BaSrBi10 in C2/m, monoclinic, +4.5% shear strain between [010] and [100] / PET-OMat-S (machine-learned potential) (remark: doubtful: it relaxed to a cell whose proportions differ from the given one's by over 8%) / E_strained − E_unstrained 2.408 meV/atom / σ_shear 0.559 GPa
Na2TlInF6 in R3 / r2SCAN+D4 (remark: doubtful: it includes the strain energy of another functional's geometry) / ΔHf -2.72 eV atom⁻¹
SbScSeSTe in Cm, monoclinic / r2SCAN+D3(BJ)-ATM / CBM effective mass 0.87 m_0
ZrAuPdAl in F-43m, cubic / MS1 (remark: doubtful: it includes the strain energy of another functional's geometry) / ΔHf -0.82 eV atom⁻¹
Sc2VPd3 in P2/m, monoclinic / r²SCAN / net magnetization 0.52 μ_B/atom
Zr3Pb in Cmcm, orthorhombic / r²SCAN / incompressibility 102 GPa
LuNiAs in P63/mmc, hexagonal / GGA-PBEsol (remark: doubtful) / density of electronic states g(E) within roughly 0.2 eV on either side of the Fermi level 0.365 states/eV per atom
BaZn2Pb3S6 in C2/m / LDA / theoretical Eg^dir 0.713 eV